With r2SCAN, we obtain for Cd2HgS2Se in Imm2 a formation energy of -0.61 eV per atom.
Calculations on MgAl2S4 in P-42m with PBEsol yield a formation energy of -1.18 eV per atom.
Calculations on MgFePt2 in P4/mmm with revTPSS yield a formation energy of -0.47 eV per atom.
Calculations on LaNi3Si in P4mm with MACE-MPA-0 (machine-learned potential) yield a formation energy of -0.53 eV per atom.
Calculations on AgRhSe2 in R3m with PET-MAD-S 1.6+D3(BJ) (machine-learned potential) yield a formation energy of -0.33 eV per atom.
Calculations on Li2YInSeS3 in Pm with PBEsol yield a formation energy of -1.37 eV per atom.
With HSE06, we obtain for RbSnInBr6 in P312 a formation energy of -1.18 eV per atom.
Calculations on KSbSe2 in C2/c with PBEsol yield a formation energy of -0.67 eV per atom.
With r2SCAN, we obtain for Ir4Bi4TeSe3 in R3 a formation energy of -0.29 eV per atom.
Calculations on BaNiCu2 in R-3m with SCAN yield a formation energy of 0.00 eV per atom.
Calculations on Cs2SnHgBr6 in R-3 with vdW-DF yield a formation energy of -1.66 eV per atom.
Calculations on YPdAuAg in I-4m2 with PET-MAD-S 1.6 (machine-learned potential) yield a formation energy of -0.65 eV per atom.